Ag3PSe4 (Pmn21, #31), (100) face, 7.8 Å film / rVV10 / electron affinity 4.2 eV
Fe4Ni5, (100)-oriented film, about 11 Å thick ({110} on the underlying cubic axes), with Co for the outermost Fe / HISS / theoretical band gap 0.0 eV